1. SiBN₂ (P2₁/c, monoclinic): r²SCAN mass per unit volume 2.53 g/cc, energy relative to competing phases 132 meV/atom, cohesive energy of the solid 6.23 eV atom⁻¹
2. Ca₂YNbO₆ (P2₁/c, monoclinic): GGA-PBE formation energy per atom -3.11 eV atom⁻¹
3. Y4Cu7Be2Si7 (Pmm2): GGA-PBE bulk modulus B_0 113 GPa
4. Mg2Ni6B (Fm-3m): GGA-PBEsol formation energy per atom -0.27 eV atom⁻¹
5. Th₂SeS₃ (Pmc2₁, orthorhombic): rev-vdW-DF2 formation energy per atom -2.08 eV atom⁻¹
6. Cs3TlTeS (P21/m): optB86b-vdW mass per unit volume 5.20 g/cc
7. KCoO₂ (Ima2, orthorhombic): r2SCAN+U mass per unit volume 3.49 g/cc, energy relative to competing phases 50 meV/atom [experimental value: KCoO2 (tetragonal, P4/nmm): density = 3.65 g/cm³ (powder, directly measured, not X-ray density)]
8. AgAuBr₂ (P4̄2m, tetragonal): HSE calculated bandgap energy 2.12 eV
9. NbCoB (P4/nmm, tetragonal): r²SCAN volume per atom 11.0 Å³ per atom
10. Ra₂TaMoO₆ (Fm3̄m, cubic): r2SCAN+U formation energy per atom -3.01 eV atom⁻¹
11. BaPbO₂ (Cc, monoclinic): an optimally tuned hybrid (PBE-based, with a spin-orbit correction) calculated difference between the minimum direct gap and the fundamental gap with the optimally tuned hybrid functional 0.00 eV
12. CsVOF₃ (P4bm, tetragonal): r2SCAN+rVV10 mass per unit volume 4.47 g/cc, cohesive energy of the solid 4.97 eV atom⁻¹